[RPBE//rev-vdW-DF2] the reaction Ru(C2H4)Cp(CO)2* → RuCp(CO)2* + C2H4* on Ru(0001) (remark: this method puts whole depositions too far uphill): reaction energy relative to isolated adsorbed species, without coadsorbate interactions = -0.37 eV
[r2SCAN+rVV10//rev-vdW-DF2] the reaction CH2CC* → CHCC* + H* on Mo(110) (remark: not checked against measurements): reaction energy relative to isolated adsorbed species, without coadsorbate interactions = -0.52 eV